First-principles data

the reaction cyclo[C(CC)CHCHCHCH]* → CHCHCHCHCCC* on Mo(110) precovered with 10.7 O per nm², 1.12 nm² cell / rev-vdW-DF2 (remark: the layer has a lower arrangement that the search missed; the barrier may be far too high, as the path may not begin at the reactant's lowest pose; the layer rearranges into a higher form than its reference, and a lower one may exist) / C-C distance in the transition state (breaking bond) 2.00 Å / magnitude of the transition state's imaginary frequency (rigid slab) 383 cm-1 / net Bader charge on the adsorbate in the transition state -1.52 e / zero-point correction to the forward barrier -0.08 eV
reaction CH3C(C)C(C)CH3* → 2 CH3CC* on Ru/Si-terminated CsCl-type RuSi(110) precovered with 14.4 Si per nm², 0.97 nm² surface supercell / rev-vdW-DF2 (remark: the surface itself rearranges; the barrier may be too low, as DFT didn't follow the whole path) / C-C distance in the transition state (breaking bond) 3.16 Å / magnitude of the transition state's imaginary frequency (rigid slab) 41 cm-1 / net Bader charge on the adsorbate in the transition state -1.98 e / zero-point correction to the forward barrier -0.16 eV